Simulation summary

PtSSe on WSe2 by r²SCAN+rVV10 -> binding energy between the layers 16.08 meV/Å^2, interlayer spacing 3.556 Å, interfacial dipole step ΔV 0.067 eV
Cc Cu2SnS3(010)/P31c Si3N4(10-10) heterostructure by r²SCAN+rVV10 with HSE06 band edges -> valence-band offset (Cu2SnS3 minus Si3N4) 2.15 eV, conduction-band offset (Cu2SnS3 minus Si3N4) -3.39 eV
1L-phosphorene in contact with Nb2CS2 by r²SCAN+rVV10 with HSE06 band edges (remark: this method failed a lab check: a barrier's change between two contacts, against spectra) -> Ec − EF at the interface 1.303 eV, EF − Ev at the interface 0.214 eV
film of crystalline Mo on amorphous HfO2 by r2SCAN (remark: a learned potential made the glass) -> vacuum work function of the separated metal slab 4.636 eV, W_sep (unrelaxed) 2.299 J m⁻²
Ce(001) on YF3(001) (β-YF3 structure) by r²SCAN+rVV10 with HSE06 band edges -> Ec − EF at the interface 2.62 eV
P6/mmm YSi2(10-11)/I-4 BPO4(100) by r²SCAN+rVV10 (remark: this method failed a lab check: work of separation) -> work of separation W_sep 0.26 J m⁻²
P42/mnm FeGa3(001)/Fm-3m ScN(100) heterostructure by r²SCAN+rVV10 with HSE06 band edges -> valence-band offset (FeGa3 minus ScN) 0.52 eV, conduction-band offset (FeGa3 minus ScN) 0.51 eV
P4/mmm FePt(101)/Pm-3m PrHg(111) by r²SCAN+rVV10 -> work of separation W_sep 2.70 J m⁻², minimum atom–atom distance between film and substrate 2.50 Å, V_CPD 2.19 eV
amorphous Ta0.7Ti0.3O2.35–4H-SiC interface by r2SCAN (remark: a learned potential made the glass) -> gate insulator density ρ_ins 5.950 g/cm3, electronic dielectric constant of the gate insulator 4.179
Pb(001) bonded to Nb2O5(110) by r²SCAN+rVV10 -> interfacial separation 2.35 Å
P42/mnm FeF2(101) covered by P42/mnm MoO2(100) by r²SCAN+rVV10 with HSE06 band edges (remark: this method failed a lab check: a barrier's change between two metals on one substrate) -> Ec − EF at the interface 2.05 eV, EF − Ev at the interface 1.66 eV
I-42d CuPN2(101)/I-42m Cu2CdSiTe4(001) by r²SCAN+rVV10 -> work of separation W_sep 1.27 J m⁻², minimum atom–atom distance between film and substrate 1.93 Å, interface dipole barrier 0.48 eV
P-4m2 Si3Ge(210) [diamond structure (310)] covered by R-3m PdCoO2(0001) by r²SCAN+rVV10 with HSE06 band edges (remark: this method failed a lab check: a barrier's change between two metals on one substrate) -> Ec − EF at the interface 0.45 eV, EF − Ev at the interface 0.37 eV
Pm-3m LaPd3(100) on Fm-3m CaSe(100) by r²SCAN+rVV10 -> minimum atom–atom distance between film and substrate 2.97 Å, interface dipole barrier 1.22 eV
RuZn3 on diamond(001) by r²SCAN with HSE06 band edges (remark: this method failed its lab check) -> Ec − EF at the interface 4.89 eV, EF − Ev at the interface 0.40 eV
GaSe on Mo0.25W0.75S2 by r²SCAN+rVV10 with HSE06 band edges -> conduction-band offset (GaSe minus Mo0.25W0.75S2) 0.565 eV